Ti8CoPd3 in P4/mmm by DFT-r2SCAN -> heat of formation -0.40 eV/atom
SrRhIn2Al2 in Pmma by DFT-r2SCAN -> Re εr at 633 nm wavelength 8.2, imaginary part of the dielectric constant at a wavelength of 633 nm 29
ScPd5Se in P4/mmm by DFT-r2SCAN -> bulk modulus B 142 GPa
Y5Pd4Si6 in Immm by DFT-r2SCAN -> average net Bader charge per Y atom 1.67 e, average net Bader charge per Pd atom -0.98 e, average net Bader charge per Si atom -0.73 e
NaBeCrS3 in Cmcm by DFT-r2SCAN -> E_hull 73 meV per atom, cohesive energy 4.05 eV/atom, volumetric mass density 2.85 g/cm3
SrScSn in P4/nmm by DFT-r2SCAN -> calculated energy gap Eg in the insulating spin channel 0.63 eV
RbHg5Cl11 in C2/m by r²SCAN+rVV10 -> shortest Hg–Cl bond length 2.32 Å, shortest Rb–Cl bond length 3.25 Å
Ca3Pd4 in R-3 by DFT-r2SCAN -> hyperbolic window width 0.00 eV, interband ε2 averaged over 800–2500 nm 31
Sr3Ga3Ge2 in Cmcm by DFT-r2SCAN -> Re εr at 633 nm wavelength 6.6, imaginary part of the dielectric constant at a wavelength of 633 nm 18
BaNiZn3 in Pm-3m by DFT-r2SCAN -> ⟨V_Bader⟩(Ba) 26.5 Å³, ⟨V_Bader⟩(Ni) 16.8 Å³, ⟨V_Bader⟩(Zn) 20.7 Å³
SrYNiO4 in I4mm by r²SCAN+U -> magnetization M 0.14 μB per atom
CuCdVO4 in Cmcm by DFT-r2SCAN -> C44 22.0 GPa, C55 36.8 GPa, C66 23.1 GPa